Computed values

Calculations on a (010) surface slab of copper indium sulfide (around 8 Å in thickness, indices relative to the ordered structure's axes, outermost S exchanged for Te) with DFT-PBEsol yield an ionisation energy of 5.19 eV.

Calculations on a sheet of SnSeS with HSE06@PBE yield an ionisation energy of 6.66 eV.